Calculations on interstitial O at the coincidence interface of Al3Sc(111) with O-terminated α-quartz SiO2(0001) (most stable interstitial site, one solute atom per 0.87 nm², matched at 3:4 surface cells, rotated by 30°, SiO2 strained by 1.7% and 1.7%) with r²SCAN (remark: not checked against measurements; an idealized interface, with no sites tried inside the SiO2; the partner has distorted; a lower structure may exist) yield a segregation energy relative to an interstitial site in bulk Al3Sc (negative = favourable) of -2.17 eV. Calculations on interstitial C at the metastable form of the coincidence interface of Al3Sc(111) with N-terminated wurtzite AlN(000-1) (most stable interstitial site, one solute atom per 1.16 nm², matched at 4:13 surface cells, rotated by 13.9°, AlN strained by 3.2% and 3.2%) with r²SCAN (remark: not checked against measurements; an idealized interface, with no sites tried inside the AlN; the clean interface may be only metastable) yield a segregation energy relative to an interstitial site in bulk Al3Sc (negative = favourable) of -1.68 eV.